compound; symmetry; theory; remark; energy of mixing from SrCaO4 and BaCaO4 in the C2/m structure [meV/atom]
Ca2SrBaO8; C2/m, No. 12; r2SCAN; doubtful: the cell and its end members may not have kept one structure; 10.58